Calculated properties

RPBE + harmonic transition-state theory on rescaled rev-vdW-DF2 geometries and vibrations gives outward diffusion of S at the Si-terminated hexagonal MoSi2(10-11) surface (1.4 S atoms/nm², from its most stable site up to 2.15 Å deep to that on the surface) (remark: not checked against measurements; a host atom moved far off its site; metastable, as a structure with a displaced host atom lies over 1 eV lower; a lower minimum on the inner side makes the barrier from there higher; the saddle leads to a state with a displaced host atom) a lg(k/s⁻¹) at 200 °C of 12.4, a lg(k/s⁻¹) at 300 °C of 12.4 and a lg(k/s⁻¹) at 400 °C of 12.5.
rev-vdW-DF2 + harmonic transition-state theory gives inward diffusion of H at the Al-terminated NiAl(100) surface (1.5 H atoms/nm², from its most stable site up to 2.15 Å deep to that 2.15 to 4.3 Å deep, no tunneling) (remark: not checked against measurements) a lg(k/s⁻¹) at 200 °C of 8.7, a lg(k/s⁻¹) at 300 °C of 9.5 and a lg(k/s⁻¹) at 400 °C of 10.1.